| formula | case | method | remark | segregation energy from a substitutional site in bulk TiSi2 (negative if bound) [eV] |
|---|---|---|---|---|
| Sn_Si substitutional defect at the (011) twin boundary in C54-type TiSi2 | on the Si site 1.1 Å from the boundary plane, 1 solute atom per 1.13 nm², a < b < c setting | r²SCAN | not checked against measurements | 0.22 |